Within MACE-MPA-0 (machine-learned potential), Hg7Se6Te [No. 160] (remark: without LO-TO splitting) is found to have a highest zone-center phonon of 158 cm⁻¹.
Within DFT-PBEsol, Ta2NbN3 [No. 46] (remark: without LO-TO splitting) is found to have a highest zone-center phonon of 701 cm⁻¹.
MgCd4S2Se3 [Imm2] (-1.5% biaxial strain in the (001) plane) was studied in DFT-r2SCAN (remark: without LO-TO splitting), where its highest zone-center phonon equals 340 cm⁻¹.
Ag2In [No. 227] was studied in HISS (remark: without LO-TO splitting), where its highest zone-center phonon equals 232 cm⁻¹.